ScAuIn5 in P4/mmm; DFT-LDA; V/N 22.1 Å³ per atom
Mn3Fe2RuNi3Ga3 in Imm2; PET-OMat-S (machine-learned potential); V/N 12.3 Å³ per atom
CdZnHg2STe3 in Amm2, -2.4% biaxial strain in the (001) plane; hybrid DFT (HSE06); V/N 30.6 Å³ per atom
SnPb4S2Te3 in Cm; optB86b-vdW; V/N 30.4 Å³ per atom
Li3AsSe3S in Cm; DFT (PBEsol); transverse acoustic velocity vT in polycrystalline form 1.621 km/s; Debye temperature from elastic constants 192.8 K
ordered In0.5Ga0.5As0.25P0.5Sb0.25 in P2, (100) in-plane biaxial strain of +2%, no out-of-plane cell relaxation; hybrid DFT (HSE06); calculated band gap 0.39 eV
Al2PtPd in P4/mmm; DFT (r2SCAN); D(E) averaged from about 0.2 eV below to about 0.2 eV above EF 0.314 states/eV per atom; mean carrier speed at the Fermi energy 9.795 10⁵ m/s
Ru4TiO8 in C2/m; DFT (PBEsol); calculated band gap 0.00 eV
Mg6SeTe5 in R3; DFT (r2SCAN); lowest zone-center optical phonon frequency (negative if imaginary) 43.76 cm-1; ⟨ε∞⟩ 4.871; directionally averaged long-wavelength refractive index 2.207; birefringence (ne − no) 0.024
Ga2AlB2P5 in Cm; DFT (PBEsol); calculated minimum direct band gap 0.302 eV
CdV2O6 in C2/m, in the unit cell of ZnV2O6; DD-RSH-CAM; calculated band gap 5.40 eV
KLi2SbS4 in I-42m, sheared by +3% between the [110] and [001] axes; DFT (PBEsol); elastic strain energy 0.964 meV/atom; stress in shear 0.443 GPa
LaMoO4 in C2/c; DFT (PBEsol); E_f -2.69 eV per atom
ordered Cs0.25K0.25Rb0.5MgBi in I4mm; PET-OMat-S (machine-learned potential); V/N 37.4 Å³ per atom
Na2ThAu2Se4 in C2/m; DFT (r2SCAN); density 7.390 g/cm³; mean nearest-neighbour distance 2.755 Å; unit cell dimension a 14.85 Å; b-axis length 4.183 Å; lattice parameter c 7.723 Å; cell angle beta (conventional cell) 112.3 degrees
CuAu2PdIn in P3m1; BEEF-vdW (remark: doubtful: this method may have relaxed the cell to another structure than the given one); V/N 19.3 Å³ per atom
Hf3SnO8 in P2; DFT (PBEsol); ⟨ε∞⟩ 4.743; directionally averaged long-wavelength refractive index 2.178
LiNbTe2 in P63/mmc; hybrid DFT (HSE06); V/N 22.4 Å³ per atom
LaAgPt2Zn2 in Cccm; DFT (r2SCAN); V/N 18.5 Å³ per atom
chalcopyrite-type BeSiP2; DFT (r2SCAN); incompressibility 100 GPa
FeCuN in P4/nmm, at a pressure of 4 GPa; hybrid DFT (HSE06); net magnetic moment μ 1.42 μ_B/atom
GeSi2C3 in P3m1; DFT (r2SCAN); static relative permittivity 10.1
SnSe2 in R-3m, at a pressure of 3 GPa; vdW-DF-cx; lowest zone-center optical phonon frequency (negative if imaginary) 114.4 cm-1
TiBiS2 in P-6m2, sheared by +1.8% between the [11-20] and [0001] axes; PBEsol+DMFT; largest lasting magnetic moment of any d shell in the paramagnetic regime 0.379 Bohr magnetons; maximum equal-time d-shell moment 1.556 Bohr magnetons; quasiparticle mass renormalization 1.309
beta-W, biaxially strained by +0.75% in the (001) plane; hybrid DFT (HSE06); lowest zone-center optical phonon frequency (negative if imaginary) 96.60 cm-1
CsRbBr2F2 in I4mm; PET-MAD-S 1.6 (machine-learned potential) (remark: without LO-TO splitting); maximum zone-center phonon frequency (no LO-TO splitting) 291 cm-1
AlB2 in P6/mmm, -1% axial strain in the [0001] direction; DFT (r2SCAN); lowest zone-center optical phonon frequency (negative if imaginary) 313.5 cm-1
Cs2AgAuTe2 in P-6m2; DFT (PBEsol); lowest zone-center optical phonon frequency (negative if imaginary) 31.14 cm-1
PdAl2 in Fm-3m, sheared by +4.5% between the [110] and [001] axes; DFT (PBEsol); D(E) averaged from about 0.2 eV below to about 0.2 eV above EF 0.384 states/eV per atom; mean carrier speed at the Fermi energy 10.43 10⁵ m/s; elastic strain energy 3.646 meV/atom; stress in shear 1.702 GPa
Ba3PtO4 in I4/mmm, biaxially strained by +0.5% in the (001) plane; DFT (PBEsol) (remark: without LO-TO splitting); maximum zone-center phonon frequency (no LO-TO splitting) 614 cm-1
AlGaSb2O8 in P2; rev-vdW-DF2; calculated minimum direct band gap 1.835 eV
CsTlTiF6 in P312; DFT (PBEsol); calculated band gap 3.88 eV